DFT results

a-InZnO (In:Zn = 1:1), In atom (bonded to 6 O; 3.43 Å from the defect) at interstitial H (charge -1; as H on metal; nearest metals Zn at 1.7 Å, Zn at 1.7 Å, Zn at 2.1 Å, In at 3.4 Å and Zn at 3.5 Å) | DFT (r2SCAN) (remark: such values missed their lab check, which had only other elements; a learned potential made the glass; usually not the lowest form at this charge; includes a lasting rearrangement of the glass) | C_Q(¹¹⁵In): 231 MHz | quadrupole asymmetry parameter η: 0.56
amorphous In-Zn oxide (In:Zn = 5:1), In atom (bonded to 5 O; to 6 O without the defect; 2.47 Å from the defect) at an O vacancy holding one H (charge +1; as H on metal; the missing O was bonded to 2 In and 1 Zn; nearest metals Zn at 1.9 Å, In at 2.2 Å, In at 2.5 Å, Zn at 3.2 Å and In at 3.2 Å) | LAK on r2SCAN geometries (remark: such values missed their lab check, which had only other elements; a learned potential made the glass) | C_Q(¹¹⁵In): -273 MHz
a-InGaO (In:Ga = 2:1), In atom (bonded to 6 O at 2.07 to 2.35 Å), pristine, quenched model 4 | DFT (r2SCAN) (remark: such values missed their lab check, which had only other elements; a learned potential made the glass) | C_Q(¹¹⁵In): 228 MHz | quadrupole asymmetry parameter η: 0.42
a-In–Ga–Zn–O with cation ratio In:Ga:Zn = 10:1:1, In atom (with a share of the trapped electrons; neighbours O at 2.11, 2.15, 2.17 and 2.23 Å; nearest metal In at 2.93 Å; 2.76 Å from the defect) at interstitial H (charge -1; as a hydroxyl; nearest metals In at 2.5 Å, In at 2.7 Å, In at 2.8 Å, Ga at 2.8 Å and Ga at 2.9 Å) | DFT (r2SCAN) (remark: such values missed their lab check, which had only other elements; a learned potential made the glass; it may ionize in a larger cell; metals trap two of the electrons, and in HSE06 such forms are almost never as stable as charge +1) | C_Q(¹¹⁵In): -153 MHz | quadrupole asymmetry parameter η: 0.79
amorphous In-Zn oxide (In:Zn = 2:1), In atom (bonded to 5 O; to 6 O without the defect; 3.94 Å from the defect) at interstitial H (charge -1; as a hydroxyl; nearest metals In at 2.4 Å, In at 2.6 Å, Zn at 2.7 Å, Zn at 2.7 Å and In at 2.8 Å) | HSE06 on r2SCAN geometries (remark: such values missed their lab check, which had only other elements; a learned potential made the glass; it may ionize in a larger cell; metals trap two of the electrons, and in HSE06 such forms are almost never as stable as charge +1) | C_Q(¹¹⁵In): 283 MHz
a-InGaO (In:Ga = 3:1), In atom (with a share of the trapped electrons; neighbours O at 2.06, 2.13, 2.23 and 2.27 Å; nearest metal In at 2.71 Å; 2.03 Å from the defect) at an O vacancy with one H 3.7 Å away (charge -1; as H on metal; the missing O was bonded to 2 In and 1 Ga; the metals nearest to the vacant site are In at 2.0 Å, In at 2.0 Å, In at 3.4 Å, In at 3.4 Å and In at 3.5 Å) | LAK on r2SCAN geometries (remark: such values missed their lab check, which had only other elements; a learned potential made the glass; metals trap two of the electrons, and in HSE06 such forms are almost never as stable as charge +1) | C_Q(¹¹⁵In): 323 MHz | quadrupole asymmetry parameter η: 0.85
a-In–Ga–Zn–O with cation ratio In:Ga:Zn = 5:1:6, In atom (bonded to 6 O at 2.03 to 2.35 Å), pristine, quenched model 5 | HSE06 on r2SCAN geometries (remark: such values missed their lab check, which had only other elements; a learned potential made the glass) | C_Q(¹¹⁵In): -226 MHz
a-InGaO (In:Ga = 1:1), In atom (bonded to 5 O; 3.27 Å from the defect) at an O vacancy holding two H (charge 0; as two H on metals; the missing O was bonded to 2 In and 2 Ga; nearest metals Ga at 2.2 Å, Ga at 2.2 Å, In at 2.3 Å, In at 2.8 Å and In at 3.4 Å) | DFT (r2SCAN) (remark: such values missed their lab check, which had only other elements; a learned potential made the glass) | C_Q(¹¹⁵In): -80 MHz | quadrupole asymmetry parameter η: 0.78
In2O3 (amorphous), In atom (bonded to 5 O at 2.12 to 2.20 Å), pristine, quenched model 7 | HSE06 on r2SCAN geometries (remark: such values missed their lab check, which had only other elements; a learned potential made the glass) | C_Q(¹¹⁵In): 309 MHz
a-In–Ga–Zn–O with cation ratio In:Ga:Zn = 5:1:3, In atom (with a share of the trapped electrons; neighbours O at 2.15, 2.18, 2.18 and 2.22 Å; nearest metal In at 2.90 Å; 1.77 Å from the defect) at an O vacancy holding one H (charge -1; as H on metal; the missing O was bonded to 4 In; nearest metals In at 1.7 Å, In at 1.8 Å, In at 2.2 Å, In at 2.4 Å and Zn at 3.2 Å) | DFT (r2SCAN) (remark: such values missed their lab check, which had only other elements; a learned potential made the glass; it may ionize in a larger cell; metals trap two of the electrons, and in HSE06 such forms are almost never as stable as charge +1) | C_Q(¹¹⁵In): 117 MHz | quadrupole asymmetry parameter η: 0.13
a-In–Ga–Zn–O with cation ratio In:Ga:Zn = 2:1:3, In atom (bonded to 6 O; 3.94 Å from the defect) at interstitial H (charge -1; as H on metal; nearest metals Zn at 1.7 Å, Zn at 1.8 Å, Zn at 1.9 Å, Ga at 3.5 Å and In at 3.5 Å) | HSE06 on r2SCAN geometries (remark: such values missed their lab check, which had only other elements; a learned potential made the glass; usually not the lowest form at this charge; includes a lasting rearrangement of the glass) | C_Q(¹¹⁵In): 184 MHz
a-In–Ga–Zn–O with cation ratio In:Ga:Zn = 4:1:1, In atom (bonded to 6 O at 2.11 to 2.47 Å), pristine, quenched model 7 | HSE06 on r2SCAN geometries (remark: such values missed their lab check, which had only other elements; a learned potential made the glass) | C_Q(¹¹⁵In): 180 MHz
a-In–Ga–Zn–O with cation ratio In:Ga:Zn = 2:3:1, In atom (bonded to 5 O; to 6 O without the defect; 2.55 Å from the defect) at an O vacancy holding two H (charge +2; as one H on metal and a hydroxyl; the missing O was bonded to 2 In and 1 Ga; nearest metals Ga at 1.8 Å, In at 2.1 Å, In at 2.5 Å, Ga at 2.9 Å and Zn at 3.1 Å) | LAK on r2SCAN geometries (remark: such values missed their lab check, which had only other elements; a learned potential made the glass) | C_Q(¹¹⁵In): 251 MHz
a-In–Ga–Zn–O with cation ratio In:Ga:Zn = 4:2:3, In atom (with a share of the trapped electrons; neighbours O at 2.14, 2.15 and 2.24 Å; nearest metal Zn at 2.52 Å; 1.83 Å from the defect) at an O vacancy with one H 2.7 Å away (charge -1; as H on metal; the missing O was bonded to 1 In, 1 Ga and 1 Zn; the metals nearest to the vacant site are Zn at 1.8 Å, In at 1.8 Å, In at 2.8 Å, In at 2.9 Å and Ga at 3.1 Å) | HSE06 on r2SCAN geometries (remark: such values missed their lab check, which had only other elements; a learned potential made the glass; metals trap two of the electrons, and in HSE06 such forms are almost never as stable as charge +1) | C_Q(¹¹⁵In): -478 MHz | quadrupole asymmetry parameter η: 0.33
a-In–Ga–Zn–O with cation ratio In:Ga:Zn = 1:4:1, In atom (bonded to 5 O at 2.07 to 2.17 Å), pristine, quenched model 5 | HSE06 on r2SCAN geometries (remark: such values missed their lab check, which had only other elements; a learned potential made the glass) | C_Q(¹¹⁵In): -212 MHz
amorphous In-Ga-Zn oxide (In:Ga:Zn = 2:1:2), In atom (bonded to 5 O; 3.93 Å from the defect) at an O vacancy with one H 2.1 Å away (charge -1; as H on metal; the missing O was bonded to 3 In and 1 Zn; the metals nearest to the vacant site are Zn at 1.7 Å, In at 1.7 Å, In at 2.1 Å, In at 2.6 Å and Zn at 3.6 Å) | DFT (r2SCAN) (remark: such values missed their lab check, which had only other elements; a learned potential made the glass; it may ionize in a larger cell; metals trap two of the electrons, and in HSE06 such forms are almost never as stable as charge +1) | C_Q(¹¹⁵In): 153 MHz | quadrupole asymmetry parameter η: 0.76
amorphous In-Ga-Zn oxide (In:Ga:Zn = 3:1:1), In atom (with a share of the trapped electrons; neighbours O at 2.10, 2.16, 2.21, 2.32 and 2.43 Å; nearest metal In at 2.93 Å; 2.58 Å from the defect) at interstitial H (charge -1; as a hydroxyl; nearest metals Ga at 2.5 Å, In at 2.6 Å, In at 2.6 Å, Ga at 2.6 Å and In at 3.1 Å) | HSE06 on r2SCAN geometries (remark: such values missed their lab check, which had only other elements; a learned potential made the glass; metals trap two of the electrons, and in HSE06 such forms are almost never as stable as charge +1) | C_Q(¹¹⁵In): 264 MHz | quadrupole asymmetry parameter η: 0.52
amorphous In-Ga-Zn oxide (In:Ga:Zn = 1:3:2), In atom (bonded to 4 O; 3.80 Å from the defect) at interstitial H (charge -1; as a hydroxyl; nearest metals Ga at 2.3 Å, Zn at 2.5 Å, Zn at 3.0 Å, In at 3.2 Å and Zn at 3.4 Å) | LAK on r2SCAN geometries (remark: such values missed their lab check, which had only other elements; a learned potential made the glass; metals trap two of the electrons, and in HSE06 such forms are almost never as stable as charge +1) | C_Q(¹¹⁵In): -104 MHz
amorphous In-Ga-Zn oxide (In:Ga:Zn = 3:2:1), In atom (bonded to 5 O at 2.08 to 2.25 Å), defect-free, quenched sample 7 | DFT (r2SCAN) (remark: such values missed their lab check, which had only other elements; a learned potential made the glass) | C_Q(¹¹⁵In): 212 MHz | quadrupole asymmetry parameter η: 0.84
a-InGaO (In:Ga = 1:2), In atom (with a share of the trapped electrons; neighbours O at 2.18, 2.21, 2.25 and 2.56 Å; nearest metal In at 3.06 Å; 3.71 Å from the defect) at interstitial H (charge -1; as a hydroxyl; nearest metals Ga at 2.4 Å, In at 2.8 Å, Ga at 2.9 Å, Ga at 3.1 Å and Ga at 3.4 Å) | DFT (r2SCAN) (remark: such values missed their lab check, which had only other elements; a learned potential made the glass; metals trap two of the electrons, and in HSE06 such forms are almost never as stable as charge +1) | C_Q(¹¹⁵In): -316 MHz | quadrupole asymmetry parameter η: 0.55
a-In–Ga–Zn–O with cation ratio In:Ga:Zn = 1:3:6, In atom (with a share of the trapped electrons; neighbours O at 2.06, 2.13 and 2.15 Å; nearest metal In at 2.84 Å; 3.14 Å from the defect) at interstitial H (charge -1; as a hydroxyl; nearest metals Zn at 2.5 Å, Zn at 2.6 Å, In at 2.7 Å, In at 2.8 Å and In at 3.1 Å) | DFT (r2SCAN) (remark: such values missed their lab check, which had only other elements; a learned potential made the glass; metals trap two of the electrons, and in HSE06 such forms are almost never as stable as charge +1) | C_Q(¹¹⁵In): 325 MHz | quadrupole asymmetry parameter η: 0.13
a-InZnO (In:Zn = 1:3), In atom (bonded to 5 O; to 6 O without the defect; 2.58 Å from the defect) at an O vacancy with one H 2.1 Å away (charge -1; as H on metal; the missing O was bonded to 2 In and 2 Zn; the metals nearest to the vacant site are Zn at 1.7 Å, In at 2.0 Å, Zn at 2.3 Å, In at 2.6 Å and Zn at 2.6 Å) | LAK on r2SCAN geometries (remark: such values missed their lab check, which had only other elements; a learned potential made the glass; it may ionize in a larger cell; metals trap two of the electrons, and in HSE06 such forms are almost never as stable as charge +1) | C_Q(¹¹⁵In): 308 MHz
amorphous In-Ga-Zn oxide (In:Ga:Zn = 3:1:2), In atom (with a share of the trapped electrons; neighbours O at 2.14, 2.14, 2.23, 2.56 and 2.62 Å; nearest metal In at 3.05 Å; 1.74 Å from the defect) at an O vacancy with one H 2.0 Å away (charge -1; as H on metal; the missing O was bonded to 3 In; the metals nearest to the vacant site are In at 1.7 Å, In at 1.7 Å, In at 2.2 Å, Ga at 3.6 Å and Ga at 3.6 Å) | HSE06 on r2SCAN geometries (remark: such values missed their lab check, which had only other elements; a learned potential made the glass; metals trap two of the electrons, and in HSE06 such forms are almost never as stable as charge +1; the sign means little, as η is near 1) | C_Q(¹¹⁵In): -218 MHz | quadrupole asymmetry parameter η: 0.95
a-InZnO (In:Zn = 1:2), In atom (with a share of the trapped electrons; neighbours O at 2.05, 2.13 and 2.23 Å; nearest metal Zn at 2.63 Å; 3.57 Å from the defect) at interstitial H (charge -1; as a hydroxyl; nearest metals Zn at 2.5 Å, In at 2.8 Å, Zn at 2.9 Å, Zn at 3.1 Å and In at 3.1 Å) | LAK on r2SCAN geometries (remark: such values missed their lab check, which had only other elements; a learned potential made the glass; it may ionize in a larger cell; metals trap two of the electrons, and in HSE06 such forms are almost never as stable as charge +1) | C_Q(¹¹⁵In): 351 MHz | quadrupole asymmetry parameter η: 0.55